Computed values

Q: What does ωB97M-V//ωB97X-D3(BJ) give for the gas-phase dissociative electron attachment e⁻ + 4-MeOC6H4NH2 → C6H6NO (SMILES Nc1ccc([O])cc1) + CH3⁻ (parent molecule: 4-methoxyaniline) (remark: not checked against measurements)?
A: The 0 K thermochemical threshold energy is 2.35 eV.

Q: What does ωB97M-V//ωB97X-D3(BJ) give for the gas-phase dissociative electron attachment e⁻ + InH(OH)2 → In(OH)2⁻ + H (remark: not checked against measurements)?
A: The 0 K thermochemical threshold energy is 0.53 eV.

Task: estimate the r2SCAN-D4//ωB97X-D3(BJ) result for the gas-phase dissociative ionization e⁻ + TiCl4(OMe2) → TiCl3(OMe2)⁺ + Cl + 2 e⁻ (remark: not checked against measurements).
Answer: 0 K thermochemical threshold energy 10.32 eV

Task: estimate the B2GP-PLYP-D3(BJ)//ωB97X-D3(BJ) result for the reaction MoCl5(NH2)(g) + e⁻ → MoCl5(g) + NH2⁺(g) + 2e⁻ (remark: not checked against measurements).
Answer: 0 K thermochemical threshold energy 12.82 eV

Q: What does PBE0-D3(BJ)//ωB97X-D3(BJ) give for dissociative electron ionisation of an isolated NbCl5(OH2) molecule into NbCl5⁺, neutral H2O and 2 outgoing electrons (remark: not checked against measurements)?
A: The 0 K thermochemical threshold energy is 10.63 eV.

Task: estimate the r2SCAN-D4//ωB97X-D3(BJ) result for the gas-phase dissociative electron attachment e⁻ + MeCp → C5H4 (SMILES [C]1C=CC=C1) + CH3⁻ (parent molecule: methylcyclopentadienyl radical) (remark: not checked against measurements).
Answer: 0 K thermochemical threshold energy 4.34 eV

Task: estimate the r2SCAN-D4//ωB97X-D3(BJ) result for the process RhH(CO)4(g) + e⁻ → Rh(CO)4(g) + H⁺(g) + 2e⁻ (remark: not checked against measurements).
Answer: 0 K thermochemical threshold energy 16.39 eV

Task: estimate the PBE0-D3(BJ)//ωB97X-D3(BJ) result for the gas-phase dissociative ionization e⁻ + [Cu(iPr-amd)]2 → Cu(iPr-amd)⁺ + Cu(iPr-amd) + 2 e⁻ (iPr-amd: N,N'-diisopropylacetamidinato) (remark: not checked against measurements).
Answer: 0 K thermochemical threshold energy 10.84 eV

Q: What does ωB97M-V//ωB97X-D3(BJ) give for SBr(g) + e⁻ → S(g) + Br⁻(g) (remark: not checked against measurements)?
A: The 0 K thermochemical threshold energy is -0.73 eV.

Task: estimate the ωB97M-V//ωB97X-D3(BJ) result for the gas-phase dissociative electron attachment e⁻ + W(tBu)Cl5 → W(tBu)Cl4 + Cl⁻ (remark: not checked against measurements).
Answer: 0 K thermochemical threshold energy -1.88 eV

Task: estimate the PBE0-D3(BJ)//ωB97X-D3(BJ) result for the gas-phase ion-pair formation e⁻ + FeCp(CO)2 → Fe(CO)2⁺ + Cp⁻ + e⁻ (remark: not checked against measurements).
Answer: 0 K thermochemical threshold energy 8.51 eV

Q: What does r2SCAN-D4//ωB97X-D3(BJ) give for the gas-phase ion-pair formation e⁻ + HSCH2CH2SH → HSCH2CH2S⁺ (rearranged) + H⁻ + e⁻ (parent molecule: 1,2-ethanedithiol) (remark: not checked against measurements)?
A: The 0 K thermochemical threshold energy is 9.42 eV.

Q: What does PBE0-D3(BJ)//ωB97X-D3(BJ) give for the gas-phase ion-pair formation e⁻ + EtCp → C7H8⁺ (SMILES CCC1=CC=C[C]1) + H⁻ + e⁻ (parent molecule: ethylcyclopentadienyl radical) (remark: not checked against measurements; a ground state's spin is unsure)?
A: The 0 K thermochemical threshold energy is 12.12 eV.

Q: What does PBE0-D3(BJ)//ωB97X-D3(BJ) give for the gas-phase ion-pair formation e⁻ + In(allyl)Me2 → In(allyl)Me⁺ + CH3⁻ + e⁻ (remark: not checked against measurements)?
A: The 0 K thermochemical threshold energy is 8.50 eV.

Q: What does B2GP-PLYP-D3(BJ)//ωB97X-D3(BJ) give for the gas-phase ion-pair formation e⁻ + GaHI → GaH⁺ + I⁻ + e⁻ (remark: not checked against measurements)?
A: The 0 K thermochemical threshold energy is 7.22 eV.

Task: estimate the CCSD(T)//ωB97X-D3(BJ) result for dissociative electron ionisation of an isolated CH2NH2 molecule into NH2⁺, neutral CH2 and 2 outgoing electrons (parent molecule: aminomethyl radical) (remark: not checked against measurements).
Answer: 0 K thermochemical threshold energy 15.41 eV

Task: estimate the ωB97M-V//ωB97X-D3(BJ) result for the gas-phase dissociative electron attachment e⁻ + SiMe3(OiPr) → SiMe2(OiPr) + CH3⁻ (remark: not checked against measurements).
Answer: 0 K thermochemical threshold energy 4.01 eV

Q: What does PBE0-D3(BJ)//ωB97X-D3(BJ) give for the gas-phase ion-pair formation e⁻ + ZnMe(iBu) → Zn(iBu)⁺ + CH3⁻ + e⁻ (remark: not checked against measurements)?
A: The 0 K thermochemical threshold energy is 9.79 eV.

Q: What does B2GP-PLYP-D3(BJ)//ωB97X-D3(BJ) give for the gas-phase dissociative electron attachment e⁻ + Co(OAc) → Co⁻ + OAc (remark: not checked against measurements; spin-contaminated; an electronic state is unsure)?
A: The 0 K thermochemical threshold energy is 2.43 eV.

Q: What does B2GP-PLYP-D3(BJ)//ωB97X-D3(BJ) give for the process SiF3Br(g) + e⁻ → SiF3(g) + Br⁺(g) + 2e⁻ (remark: not checked against measurements)?
A: The 0 K thermochemical threshold energy is 15.84 eV.

Q: What does B2GP-PLYP-D3(BJ)//ωB97X-D3(BJ) give for the gas-phase ion-pair formation e⁻ + Se(NMe2)2 → Se(NMe2)⁺ + NMe2⁻ + e⁻ (remark: not checked against measurements)?
A: The 0 K thermochemical threshold energy is 8.96 eV.

Task: estimate the PBE0-D3(BJ)//ωB97X-D3(BJ) result for the gas-phase ion-pair formation e⁻ + SeMe → Se⁻ + CH3⁺ + e⁻ (remark: not checked against measurements).
Answer: 0 K thermochemical threshold energy 10.73 eV

Task: estimate the r2SCAN-D4//ωB97X-D3(BJ) result for the gas-phase dissociative ionization e⁻ + Te(SiMe3)2 → Te(SiMe3) + SiMe3⁺ + 2 e⁻ (remark: not checked against measurements).
Answer: 0 K thermochemical threshold energy 9.09 eV

Q: What does B2GP-PLYP-D3(BJ)//ωB97X-D3(BJ) give for the formation of the CoHCl⁺/Cl⁻ ion pair (cation rearranged) in electron collisions with free CoHCl2 molecules (remark: not checked against measurements; spin-contaminated)?
A: The 0 K thermochemical threshold energy is 7.16 eV.